crystal, space group, case, functional, frequency below which heat is carried (50%) [cm-1], frequency below which heat is carried (90%) [cm-1]
In4GeSb2Te, I-42m, temperature: 300 K, r2SCAN+rVV10, 28, 67